formula; space group; functional; result
Na3AuPo2; R-3c, no. 167; r²SCAN+rVV10; energy of formation -0.69 eV per atom
Y3Co; Pnma, no. 62; DFT (r2SCAN); volume 26.4 Å³ per atom
BaPt2In2; I4/mmm, no. 139; r²SCAN, from the optical spectrum; plasma energy of the free electrons 5.33 eV
Ba2YVO6; Amm2; DD-r²SCANH with spin-orbit coupling; excess of the least direct gap over the band gap by DD-r2SCANH 0.07 eV
LiRu2Si; Fm-3m, no. 225; DFT (r2SCAN); "density 8.23 g/cm³; cohesive energy 5.05 eV/atom; states at Fermi level 0.89 per eV per atom"
RbBa3Bi4O12; Im-3m, no. 229; r²SCAN, from the optical spectrum; plasma energy of the free electrons 3.79 eV
Ni3InSnS2; R-3m, no. 166; DFT (r2SCAN); volume 16.2 Å³ per atom
LiIO3; P63; DFT (r2SCAN); net moment 0.00 μB per atom